Computed values

Compound	Symmetry	Theory	Remark	Mean voltage with Li down to 1.5 V by the RPA [V]
Mg2FeO4	Cmmm	the RPA on a reaction (on r2SCAN's orbitals, with some energies from r2SCAN+U)	from its rivals and with the correction of another form of a product	2.32
CaSnO3	R-3	the RPA on a reaction (on r2SCAN's orbitals, with some energies from r2SCAN)	from its rivals	1.78